Calculated properties

Calculations on Rb2PdCr2Se4 (Fmmm) with r2SCAN+rVV10 yield a shear modulus of 12 GPa and an elastic modulus of 30 GPa. With r2SCAN+rVV10, we obtain for Tl2PbIn2Te3 (I4cm) a shear modulus of 17 GPa and an elastic modulus of 43 GPa.